Calculated properties

At the PBE0-D3(BJ) level, gaseous Cu(Me-amd) (10 Pa in 100 Pa of N2, Me-amd: N,N'-dimethylacetamidinate) (remark: not checked against measurements) shows a log10 of the equilibrium monomer fraction at 100 °C, per formula unit of -21.3, a log10 of the equilibrium monomer fraction at 200 °C, per formula unit of -15.2, a log10 of the equilibrium monomer fraction at 300 °C, per formula unit of -11.2 and a log10 of the equilibrium monomer fraction at 400 °C, per formula unit of -8.4.